First-principles data

compound; space group; case; method; remark; result
wurtzite GaN; P6₃mc, no. 186; point defect Mn(Ga), charge 0, spin 2, about C3v symmetry, nucleus: Ga with 4 N at 1.93 to 1.96 Å, 3.19 Å from the atom with the most spin, mean of 6 alike; r²SCAN on HSE06 geometries; -; spin density integrated over the atom's Voronoi cell 0.012 electrons
antipolar orthorhombic (Pbca) ZrO2 with Mg on 3.12% of the cation sites and compensating vacancies on 1.56% of the O sites; -; clamped to the polar phase's (001) plane at +2% biaxial strain, in its own lowest orientation, one quasi-random Zr31MgO63 cell; r²SCAN+rVV10; not checked against measurements; energy difference from the polar Pca2_1 film, E − E_film(Pca2_1) -19.4 meV per formula unit
amorphous InGaZnO4 of low density (5.24 g/cm³); -; "Zn atom (bonded to 5 O; 2.97 Å from the defect) at interstitial H (charge -1; as a hydroxyl; nearest metals Ga at 2.6 Å, In at 2.7 Å, In at 2.7 Å, In at 2.9 Å and Zn at 3.0 Å)"; LAK on r²SCAN geometries; "such values missed their lab check; a learned potential made the glass; metals trap two of the electrons, and in HSE06 such forms are almost never as stable as charge +1; includes a lasting rearrangement of the glass"; C_Q(⁶⁷Zn) 9.9 MHz
amorphous mixed oxide of indium, gallium and zinc in the atomic proportions 1:1:2; -; "In atom (neighbours O at 2.12, 2.12, 2.34 and 2.35 Å; H at 2.42 Å; nearest metal Zn at 2.84 Å; 1.94 Å from the defect) with the most spin in its sphere at an O vacancy holding one H (charge 0; as H on metal; the missing O was bonded to 1 In and 3 Zn; nearest metals Zn at 1.7 Å, In at 1.9 Å, Zn at 2.1 Å, Zn at 2.6 Å and Zn at 3.5 Å)"; HSE06 on r²SCAN geometries; "not checked against measurements; a learned potential made the glass; it may ionize in a larger cell; this method's Ga and In couplings were 30 to 70% too small in two measured radicals; the isotropic part lacks core polarization; this form is never the stable one in HSE06"; "isotropic ¹¹⁵In HFCC 6465 MHz; ¹¹⁵In hyperfine interaction along the principal axis of weakest coupling 6387 MHz; ¹¹⁵In A-tensor principal value (middle by absolute value) 6391 MHz; principal hyperfine parameter Aii of ¹¹⁵In (largest in magnitude) 6617 MHz"
Mo(OH)Cl₄(a) → MoCl₄(a) + OH(a) at the Si-terminated Mo₃Si(110) surface; -; -; r²SCAN+rVV10//rev-vdW-DF2; this method puts whole depositions too far uphill; energy of reaction with all species adsorbed separately 0.08 eV
toluene adsorbed on α-cristobalite SiO2(101) with 4.9 single silanols per nm²; -; coverage 0.61 per nm², intact; r²SCAN+rVV10; -; minimum nonbonded C(ads)···H(surf) distance 2.23 Å
wurtzite GaN with Y on 33.3% of the cation sites; -; (0001) film at +1% biaxial strain, one quasi-random Ga32Y16N48 cell; r²SCAN; the same calculation in r2SCAN+rVV10 missed its lab check; "ε∞ (E ⊥ c) 6.04; electronic contribution-only relative permittivity ε∞,33, 3 ∥ c 6.04"
the aqueous cleavage of the Si-N bond of Si(NHSiH3)F2-NHSiH3 (a cluster model of silicon nitride) by HF with H3O⁺; -; 3 further explicit waters, etchant at 1 mol/L, its parts already together, associative path; ωB97M-V/SMD//B3LYP-D4; this method missed its lab check; "electronic energy of the fourth transition state relative to the separated reactants (Si-O forms) -94.6 kJ/mol; E_rel of intermediate 4 (adduct, electronic energy, zero at isolated reactants) -166.4 kJ/mol; electronic energy of the fifth transition state relative to the separated reactants (H transfer) -143.4 kJ/mol; electronic energy of the 5th intermediate (adduct) minus the sum of the electronic energies of the isolated reactants -156.7 kJ/mol; electronic energy of the sixth transition state relative to the separated reactants (Si-N breaks) -100.8 kJ/mol; electronic energy of the product complex relative to the isolated reactants -156.9 kJ/mol"
In vacancy with added H near the amorphous HfO₂/amorphous In₃GaZn₂O₈ interface; -; 3.2 Å deep in a-In₃GaZn₂O₈, measured from interface 1; HSE; "one site in one model; the glass itself may hold the carrier; includes a wider rearrangement of the stack; this method missed its lab check"; "Et − Ev (+2/+1), a-In₃GaZn₂O₈ 0.71 eV; Et − Ev (+1/0), a-In₃GaZn₂O₈ 0.76 eV"
an isolated pair of neutral Nb and Ir atoms; -; lowest electronic state found, spin-unrestricted; scalar-relativistic r²SCAN; spin-contaminated, so the true ground state's may differ; "net number of unpaired electrons at 0.35 Å 0.00; net number of unpaired electrons at 0.4 Å 0.00; net number of unpaired electrons at 1.2 Å 0.00"
gaseous Te(SH)2; -; name: bis(sulfanyl)tellurium; ωB97M-V//ωB97X-D3(BJ); not checked against measurements; "vertical IE 8.79 eV; adiabatic IE 8.32 eV; adiabatic EA 1.38 eV; vertical electron detachment energy of the anion 2.69 eV"
wurtzite AlN; P63mc; N on Al's site, charge +1, spin 1/2, about Cs symmetry, nucleus: Al with 4 N at 1.86 to 2.11 Å, 3.12 Å from the atom with the most spin; DD-PBE0 on HSE06 geometries; the sign means little, as η is near 1; ²⁷Al quadrupolar coupling constant 10.9 MHz